First-principles data

Calculations on Re lattice diffusion in bcc W with r²SCAN (remark: this method missed its lab check) yield a diffusion barrier of the Re_WV_W pair of 1.97 eV.